We ran DFT-HSE06 on a Ru-for-Ga substitution (RuGa) in wurtzite gallium(III) nitride (charge 0, spin 1/2, about Cs symmetry, nucleus: Ga with 4 N at 1.94 to 1.96 Å, 3.11 Å from the atom with the most spin, mean of 2 alike) and found that its quadrupole coupling eQVzz/h of ⁶⁹Ga is -4.36 MHz, its field-gradient asymmetry η is 0.28, its net spin on the atom (in its Voronoi cell) is 0.000 electrons, its net s spin on the atom (in its PAW sphere) is -0.001 electrons and its net d spin on the atom (in its PAW sphere) is 0.001 electrons.